formula & space group & system & functional & remark & result \\
\hline
MgCoP4O12 & C2/c & (11-1) surface, ending in O over Mg, O, PO2, O, O, P2O (out of P2O2) and O, from the bulk band edges & r2SCAN+U & - & conduction band minimum below the vacuum level 4.2 eV \\
Fe2MnGa & I4/mmm & (001) surface, ending in MnGa over 2 Fe and, on the other side, ending in 2 Fe over MnGa & r2SCAN & - & averaged surface energy E$_{surf}$ 1.98 J m⁻²; average tensile surface stress (τ$_{11}$ + τ$_{22}$)/2 1.5 N/m \\
palladium tetrafluoride(010) surface & No. 43 & terminated by a half layer of F, with a half layer of F and Pd beneath, from the bulk band edges & HSE06 & The electron affinity lies outside the usual range, so it may be wrong & ionization potential (IP) 12.8 eV \\
strontium scandium oxide Sr$_{3}$Sc$_{2}$O$_{6}$ & No. 139 & Cl dopant on an O site (ClO), reduced coordinates (0, 0, 0.3), position 4e & r2SCAN with HSE06 band edges & further charges may be stable & emission linewidth at 300 K for hole capture by the 0 charge state 0.62 eV \\